Simulation summary

## HfMnAs2 (P-6m2, No. 187)
DFT (r2SCAN) results
partial DOS of Hf 5d states at EF per eV and Hf atom: 0.70
partial DOS of Mn 3d states at EF per eV and Mn atom: 0.46
partial DOS of As 4s states at EF per eV and As atom: 0.023
partial DOS of As 4p states at EF per eV and As atom: 0.28